Simulation summary

formula & symmetry & theory & result \\
\hline
hexagonal intermetallic Sc$_3$AgGa$_5$ & P$\bar{6}$2m & r²SCAN & unscreened plasma frequency 3.07 eV; rms Fermi velocity ⟨v_F²⟩^(1/2) 3.57 ×10⁵ m/s; ρ$_0$ × λ 20.1 ×10⁻¹⁶ Ω m²; minimum plasma energy ħω_p 2.91 eV; maximum plasma energy ħω_p 3.14 eV; best-axis ρλ 19.2 ×10⁻¹⁶ Ω m² \\
monoclinic B$_4$Ce$_4$I$_5$ & C2/m & r2SCAN+rVV10 & electron DOS mass m$_{de}$ 2.2 m_e; CB effective density of states at 300 K 8.2e+19 cm⁻³; energy difference from the first conduction band to the next with the same spin 0.12 eV; hole effective mass 0.28 m_e; m$_{dh}$* 2.8 m_e; N$_V$ (300 K) 1.2e+20 cm⁻³ \\